Computed values

We ran r²SCAN on orthorhombic ZnBaO2 (Cmcm) (-1% biaxial strain parallel to (010)) and found that its elastic strain energy is 1.709 meV/atom and its mean biaxial stress (tension positive) is -1.804 GPa.
When hexagonal SnCuLa3Se7 (P63) ((0001) plane strained biaxially by +2.4%, remaining dimensions unchanged) is calculated with MACE-MPA-0 (machine-learned potential), the elastic strain energy is 9.872 meV/atom and the mean biaxial stress (tension positive) is 2.326 GPa.
When corundum V2O3 (R-3c) (-2% biaxial strain in the (11-20) plane) is calculated with PET-OMat-S (machine-learned potential) (remark: doubtful: it relaxed to a cell whose proportions differ from the given one's by over 8%), the elastic strain energy is 7.361 meV/atom and the mean biaxial stress (tension positive) is -5.687 GPa.
We ran PBEsol on rhombohedral NiBaF6 (R-3m) (uniaxial strain ∥ [1-100]: -1%) and found that its elastic strain energy is 0.278 meV/atom and its uniaxial stress (+ tensile, − compressive) is -0.691 GPa.
We ran r²SCAN on tetragonal ZnAg2 (I4/mmm) (+2.4% biaxial strain parallel to (100)) (remark: doubtful) and found that its elastic strain energy is 3.869 meV/atom.
We ran PBEsol on monoclinic Si6CSn2Ge3 (C2) (+0.8% biaxial strain parallel to (001)) and found that its elastic strain energy is 1.320 meV/atom and its mean biaxial stress (tension positive) is 1.279 GPa.
We ran PBEsol on monoclinic BiSb3O8 (C2) ((001) plane strained biaxially by +3%, remaining dimensions unchanged) and found that its elastic strain energy is 18.76 meV/atom and its mean biaxial stress (tension positive) is 7.175 GPa.
We ran MACE-MPA-0 (machine-learned potential) on orthorhombic Ga6Ir2CeLa (Amm2) (-1% biaxial strain parallel to (001)) and found that its elastic strain energy is 0.820 meV/atom and its mean biaxial stress (tension positive) is -0.684 GPa.
When β-InSe (uniaxial strain ∥ [1-100]: +1%) is calculated with r2SCAN+D3(BJ), the elastic strain energy is 0.552 meV/atom and the uniaxial stress (+ tensile, − compressive) is 0.593 GPa.
We ran r²SCAN on BaPbLu4O8 (Amm2) (-1.5% biaxial strain in the (001) plane) and found that its elastic strain energy is 4.777 meV/atom and its mean biaxial stress (tension positive) is -3.519 GPa.
When AlB2-type TaB2 (uniaxial strain ∥ [11-20]: -1%) is calculated with PET-MAD-S 1.6 (machine-learned potential), the elastic strain energy is 1.291 meV/atom and the uniaxial stress (+ tensile, − compressive) is -4.484 GPa.
We ran LDA on orthorhombic La4Se3O4 (Amm2) (-2.4% biaxial strain parallel to (010)) (remark: doubtful) and found that its elastic strain energy is 12.44 meV/atom.
We ran PBEsol on LaCu2BiO2Se2 (P4mm) (+1% biaxial strain in the (100) plane) and found that its elastic strain energy is 1.583 meV/atom and its mean biaxial stress (tension positive) is 1.463 GPa.
When monoclinic Te4Sb3AsCl4 (Cm) ((001) plane strained biaxially by -3%, remaining dimensions unchanged) is calculated with rVV10, the elastic strain energy is 10.90 meV/atom and the mean biaxial stress (tension positive) is -2.036 GPa.
When orthorhombic InPO4 (Cmmm) (strained +5.4% in shear between [010] and [100]) is calculated with r²SCAN, the elastic strain energy is 4.272 meV/atom and the shear stress τ is 2.685 GPa.
When AlSb (F-43m) (+0.8% biaxial strain in the (110) plane) is calculated with LDA, the elastic strain energy is 1.264 meV/atom and the mean biaxial stress (tension positive) is 0.907 GPa.